Simulation summary

Formula	Space group	System	Functional	Remark	Average DOS within approximately ±0.2 eV of the Fermi level [states/eV per atom]
In2PtBi2	C2/c, #15	+1.2% biaxial strain in the (001) plane	PBEsol	doubtful	0.492
LaZnSbS	P4/nmm, #129	-	PBE	-	0.127